Crystal, Case, Theory, Remark, Result
interstitial hydrogen in low-density amorphous InGaZnO4 (5.24 g/cm³), 168-atom sample no. 5, HSE06 + transition-state theory with r2SCAN prefactors, "a learned potential made the glass; the activation energy is too high, to judge by measurements", log10 diffusion coefficient (cm²/s) of the defect with charge +1 at T = 100 °C -15.7; log10 diffusion coefficient (cm²/s) of the defect with charge +1 at T = 200 °C -12.8; log10 diffusion coefficient (cm²/s) of the defect with charge +1 at T = 300 °C -11.0; log10 diffusion coefficient (cm²/s) of the defect with charge +1 at T = 400 °C -9.7
an O vacancy in amorphous Ga-Zn oxide (Ga:Zn = 2:1), 168-atom sample no. 7, DD-PBE0 + transition-state theory with r2SCAN prefactors, a learned potential made the glass; not checked against measurements; corrected for the glass's own relaxation, "lg(D / cm² s⁻¹) at 100 °C, Fermi level at EC, with trapping at charge 0 -40.7; lg(D / cm² s⁻¹) at 200 °C, Fermi level at EC, with trapping at charge 0 -32.4; lg(D / cm² s⁻¹) at 300 °C, Fermi level at EC, with trapping at charge 0 -27.0; lg(D / cm² s⁻¹) at 400 °C, Fermi level at EC, with trapping at charge 0 -23.2"
V_O in a-In-Ga-Zn-O (In:Ga:Zn = 1:4:1), 174-atom sample no. 5, HISS + transition-state theory with r2SCAN prefactors, a learned potential made the glass; not checked against measurements; the highest saddle's energy is only estimated, "lg(D / cm² s⁻¹) at 100 °C, Fermi level at EC, with trapping at charge 0 -37.5; lg(D / cm² s⁻¹) at 200 °C, Fermi level at EC, with trapping at charge 0 -29.7; lg(D / cm² s⁻¹) at 300 °C, Fermi level at EC, with trapping at charge 0 -24.6; lg(D / cm² s⁻¹) at 400 °C, Fermi level at EC, with trapping at charge 0 -20.9"
oxygen vacancy in amorphous In–Ga–O (In:Ga = 1:5), 180-atom sample no. 8, r2SCAN + transition-state theory, a learned potential made the glass; not checked against measurements, log10 diffusion coefficient (cm²/s) of the defect with charge +2 at T = 100 °C -21.3; log10 diffusion coefficient (cm²/s) of the defect with charge +2 at T = 200 °C -17.1; log10 diffusion coefficient (cm²/s) of the defect with charge +2 at T = 300 °C -14.4; log10 diffusion coefficient (cm²/s) of the defect with charge +2 at T = 400 °C -12.5
an O vacancy in amorphous Ga-Zn oxide (Ga:Zn = 1:1), 162-atom sample no. 2, HSE06 (relaxed in HSE06) + transition-state theory with r2SCAN prefactors, a learned potential made the glass; not checked against measurements; corrected for the glass's own relaxation, "lg(D / cm² s⁻¹) at 100 °C, Fermi level at EC, with trapping at charge 0 -25.8; lg(D / cm² s⁻¹) at 200 °C, Fermi level at EC, with trapping at charge 0 -20.7; lg(D / cm² s⁻¹) at 300 °C, Fermi level at EC, with trapping at charge 0 -17.5; lg(D / cm² s⁻¹) at 400 °C, Fermi level at EC, with trapping at charge 0 -15.2"
V_O defect in amorphous Ga2O3, 180-atom sample no. 7, DD-PBE0 + transition-state theory with r2SCAN prefactors, a learned potential made the glass; not checked against measurements; corrected for the glass's own relaxation, "lg(D / cm² s⁻¹) at 100 °C, Fermi level at EC, with trapping at charge 0 -43.0; lg(D / cm² s⁻¹) at 200 °C, Fermi level at EC, with trapping at charge 0 -33.9; lg(D / cm² s⁻¹) at 300 °C, Fermi level at EC, with trapping at charge 0 -28.0; lg(D / cm² s⁻¹) at 400 °C, Fermi level at EC, with trapping at charge 0 -23.9"
H interstitial in 2:1:1 (In:Ga:Zn) amorphous In-Ga-Zn oxide, 171-atom sample no. 1, HSE06 (relaxed in HSE06) + transition-state theory with r2SCAN prefactors, "a learned potential made the glass; the activation energy is too high, to judge by measurements", log10 diffusion coefficient (cm²/s) of the defect with charge +1 at T = 100 °C -16.0; log10 diffusion coefficient (cm²/s) of the defect with charge +1 at T = 200 °C -12.8; log10 diffusion coefficient (cm²/s) of the defect with charge +1 at T = 300 °C -10.8; log10 diffusion coefficient (cm²/s) of the defect with charge +1 at T = 400 °C -9.3
interstitial H in amorphous In-Ga oxide (In:Ga = 1:2), 180-atom sample no. 2, HSE06 + transition-state theory with r2SCAN prefactors, "a learned potential made the glass; the activation energy is too high, to judge by measurements", log10 diffusion coefficient (cm²/s) of the defect with charge +1 at T = 100 °C -18.3; log10 diffusion coefficient (cm²/s) of the defect with charge +1 at T = 200 °C -14.7; log10 diffusion coefficient (cm²/s) of the defect with charge +1 at T = 300 °C -12.4; log10 diffusion coefficient (cm²/s) of the defect with charge +1 at T = 400 °C -10.8
H interstitial in 1:2:1 (In:Ga:Zn) amorphous In-Ga-Zn oxide, 171-atom sample no. 4, HISS + transition-state theory with r2SCAN prefactors, "a learned potential made the glass; the activation energy is too high, to judge by measurements", log10 diffusion coefficient (cm²/s) of the defect with charge +1 at T = 100 °C -18.8; log10 diffusion coefficient (cm²/s) of the defect with charge +1 at T = 200 °C -15.2; log10 diffusion coefficient (cm²/s) of the defect with charge +1 at T = 300 °C -12.8; log10 diffusion coefficient (cm²/s) of the defect with charge +1 at T = 400 °C -11.2
V_O in a-In-Ga-Zn-O (In:Ga:Zn = 1:1:2), 162-atom sample no. 5, r2SCAN + transition-state theory, a learned potential made the glass; not checked against measurements, "lg(D / cm² s⁻¹) at 100 °C, Fermi level at EC, with trapping at charge 0 -18.1; lg(D / cm² s⁻¹) at 200 °C, Fermi level at EC, with trapping at charge 0 -14.6; lg(D / cm² s⁻¹) at 300 °C, Fermi level at EC, with trapping at charge 0 -12.4; lg(D / cm² s⁻¹) at 400 °C, Fermi level at EC, with trapping at charge 0 -10.8"
H interstitial in 2:1:3 (In:Ga:Zn) amorphous In-Ga-Zn oxide, 162-atom sample no. 6, DD-PBE0 + transition-state theory with r2SCAN prefactors, "a learned potential made the glass; the activation energy is too high, to judge by measurements", log10 diffusion coefficient (cm²/s) of the defect with charge +1 at T = 100 °C -20.2; log10 diffusion coefficient (cm²/s) of the defect with charge +1 at T = 200 °C -16.2; log10 diffusion coefficient (cm²/s) of the defect with charge +1 at T = 300 °C -13.6; log10 diffusion coefficient (cm²/s) of the defect with charge +1 at T = 400 °C -11.7
H interstitial in 1:3:2 (In:Ga:Zn) amorphous In-Ga-Zn oxide, 168-atom sample no. 2, HSE06 + transition-state theory with r2SCAN prefactors, "a learned potential made the glass; the activation energy is too high, to judge by measurements", "lg(D / cm² s⁻¹) at 100 °C, Fermi level at EC, with trapping at charge -1 -19.1; lg(D / cm² s⁻¹) at 200 °C, Fermi level at EC, with trapping at charge -1 -15.2; lg(D / cm² s⁻¹) at 300 °C, Fermi level at EC, with trapping at charge -1 -12.7; lg(D / cm² s⁻¹) at 400 °C, Fermi level at EC, with trapping at charge -1 -10.9"
V_O in a-In-Ga-Zn-O (In:Ga:Zn = 3:1:1), 168-atom sample no. 7, HSE06 + transition-state theory with r2SCAN prefactors, a learned potential made the glass; not checked against measurements; the highest saddle's energy is only estimated; corrected for the glass's own relaxation, "lg(D / cm² s⁻¹) at 300 °C, Fermi level at EC, with trapping at charge 0 -9.0"
V_O defect in amorphous In2O3, 180-atom sample no. 4, r2SCAN + transition-state theory, a learned potential made the glass; not checked against measurements, log10 diffusion coefficient (cm²/s) of the defect with charge +2 at T = 100 °C -13.7; log10 diffusion coefficient (cm²/s) of the defect with charge +2 at T = 200 °C -11.1; log10 diffusion coefficient (cm²/s) of the defect with charge +2 at T = 300 °C -9.5; log10 diffusion coefficient (cm²/s) of the defect with charge +2 at T = 400 °C -8.5
V_O in a-In-Ga-Zn-O (In:Ga:Zn = 4:1:1), mean over samples, HSE06 + transition-state theory with r2SCAN prefactors, a learned potential made the glass; not checked against measurements, log10 diffusion coefficient (cm²/s) of the defect with charge +2 at T = 100 °C -19.5; log10 diffusion coefficient (cm²/s) of the defect with charge +2 at T = 200 °C -15.6; log10 diffusion coefficient (cm²/s) of the defect with charge +2 at T = 300 °C -13.1; log10 diffusion coefficient (cm²/s) of the defect with charge +2 at T = 400 °C -11.4
an O vacancy in amorphous In-Ga-Zn oxide (In:Ga:Zn = 3:2:1), mean over samples, DD-PBE0 + transition-state theory with r2SCAN prefactors, a learned potential made the glass; not checked against measurements, "lg(D / cm² s⁻¹) at 100 °C, Fermi level at EC, with trapping at charge 0 -24.4; lg(D / cm² s⁻¹) at 200 °C, Fermi level at EC, with trapping at charge 0 -19.3; lg(D / cm² s⁻¹) at 300 °C, Fermi level at EC, with trapping at charge 0 -16.0; lg(D / cm² s⁻¹) at 400 °C, Fermi level at EC, with trapping at charge 0 -13.7"
interstitial hydrogen in amorphous indium gallium oxide (In:Ga = 1:1), 180-atom sample no. 1, HSE06 (relaxed in HSE06) + transition-state theory with r2SCAN prefactors, "a learned potential made the glass; the activation energy is too high, to judge by measurements; the highest saddle's energy is only estimated", log10 diffusion coefficient (cm²/s) of the defect with charge +1 at T = 100 °C -20.6; log10 diffusion coefficient (cm²/s) of the defect with charge +1 at T = 200 °C -16.5; log10 diffusion coefficient (cm²/s) of the defect with charge +1 at T = 300 °C -13.8; log10 diffusion coefficient (cm²/s) of the defect with charge +1 at T = 400 °C -12.0
H interstitial in 5:1:3 (In:Ga:Zn) amorphous In-Ga-Zn oxide, 168-atom sample no. 4, DD-PBE0 + transition-state theory with r2SCAN prefactors, "a learned potential made the glass; the activation energy is too high, to judge by measurements", log10 diffusion coefficient (cm²/s) of the defect with charge +1 at T = 100 °C -19.9; log10 diffusion coefficient (cm²/s) of the defect with charge +1 at T = 200 °C -16.2; log10 diffusion coefficient (cm²/s) of the defect with charge +1 at T = 300 °C -13.7; log10 diffusion coefficient (cm²/s) of the defect with charge +1 at T = 400 °C -12.0
interstitial hydrogen in amorphous indium gallium oxide (In:Ga = 2:1), 180-atom sample no. 1, DD-PBE0 + transition-state theory with r2SCAN prefactors, "a learned potential made the glass; the activation energy is too high, to judge by measurements", log10 diffusion coefficient (cm²/s) of the defect with charge +1 at T = 100 °C -18.4; log10 diffusion coefficient (cm²/s) of the defect with charge +1 at T = 200 °C -14.8; log10 diffusion coefficient (cm²/s) of the defect with charge +1 at T = 300 °C -12.5; log10 diffusion coefficient (cm²/s) of the defect with charge +1 at T = 400 °C -10.9
interstitial H in amorphous In-Ga-Zn oxide (In:Ga:Zn = 1:3:6), 154-atom sample no. 8, HISS + transition-state theory with r2SCAN prefactors, "a learned potential made the glass; the activation energy is too high, to judge by measurements", log10 diffusion coefficient (cm²/s) of the defect with charge +1 at T = 100 °C -18.3; log10 diffusion coefficient (cm²/s) of the defect with charge +1 at T = 200 °C -14.6; log10 diffusion coefficient (cm²/s) of the defect with charge +1 at T = 300 °C -12.2; log10 diffusion coefficient (cm²/s) of the defect with charge +1 at T = 400 °C -10.6
oxygen vacancy in amorphous In–Zn–O (In:Zn = 1:2), 156-atom sample no. 5, HSE06 (relaxed in HSE06) + transition-state theory with r2SCAN prefactors, a learned potential made the glass; not checked against measurements; the highest saddle's energy is only estimated, "lg(D / cm² s⁻¹) at 100 °C, Fermi level at EC, with trapping at charge 0 -15.5; lg(D / cm² s⁻¹) at 200 °C, Fermi level at EC, with trapping at charge 0 -12.6; lg(D / cm² s⁻¹) at 300 °C, Fermi level at EC, with trapping at charge 0 -10.6; lg(D / cm² s⁻¹) at 400 °C, Fermi level at EC, with trapping at charge 0 -9.3"
interstitial hydrogen in amorphous indium gallium oxide (In:Ga = 3:1), 180-atom sample no. 3, HSE06 (relaxed in HSE06) + transition-state theory with r2SCAN prefactors, "a learned potential made the glass; the activation energy is too high, to judge by measurements", log10 diffusion coefficient (cm²/s) of the defect with charge +1 at T = 100 °C -17.2; log10 diffusion coefficient (cm²/s) of the defect with charge +1 at T = 200 °C -13.8; log10 diffusion coefficient (cm²/s) of the defect with charge +1 at T = 300 °C -11.6; log10 diffusion coefficient (cm²/s) of the defect with charge +1 at T = 400 °C -10.1
V_O in a-In-Ga-Zn-O (In:Ga:Zn = 2:3:1), mean over samples, HSE06 (relaxed in HSE06) + transition-state theory with r2SCAN prefactors, a learned potential made the glass; not checked against measurements, log10 diffusion coefficient (cm²/s) of the defect with charge +2 at T = 100 °C -22.0; log10 diffusion coefficient (cm²/s) of the defect with charge +2 at T = 200 °C -17.7; log10 diffusion coefficient (cm²/s) of the defect with charge +2 at T = 300 °C -14.8; log10 diffusion coefficient (cm²/s) of the defect with charge +2 at T = 400 °C -12.8